DFT results

| compound | symmetry | case | theory | result |
|---|---|---|---|---|
| In2Ga2SSe3 | Pm | -3% biaxial strain in the (001) plane, other dimensions held | r2SCAN+D3(BJ) | mean distance to the nearest neighbour 2.428 Å; shortest distance from S to its first shell of neighbours 2.332 Å; longest distance from S to its first shell of neighbours 2.536 Å |
| Ru-Rh-Al compound Ru2RhAl3 | P4/mmm, tetragonal | - | r2SCAN meta-GGA | volume 13.2 Å³ per atom |
| Al4NP3 | Amm2 | +1.5% biaxial strain in the (001) plane | r2SCAN meta-GGA | volume 17.8 Å³ per atom |
| Ta2Nb7 | C2/m | -1% biaxial strain in the (100) plane | GGA-PBEsol | lowest optical phonon at the zone centre (negative if imaginary) 86.29 cm⁻¹ |
| titanium gallium boride (Ti2GaB6) | R-3m, rhombohedral | - | GGA-PBEsol | volume 8.6 Å³ per atom |
| Au2P2SeS3 | P1 | - | r2SCAN+D3(BJ) | mean distance from Se to its nearest neighbour 2.094 Å |
| hafnium vanadium carbide (Hf2VC2) | R-3m, rhombohedral | - | PET-OMat-S (machine-learned potential) | volume 13.3 Å³ per atom |
| copper bismuth zirconium sulfide (CuBiZrS4) | Imma, orthorhombic | at a pressure of 1 GPa | r2SCAN meta-GGA | lowest optical phonon at the zone centre (negative if imaginary) 40.03 cm⁻¹ |